DFT results

Crystal, Symmetry, Functional, Incompressibility [GPa]
RuIr11, Cmmm, DFT-r2SCAN, 376
YMoN₂, "Pnma, #62", DFT-r2SCAN, 225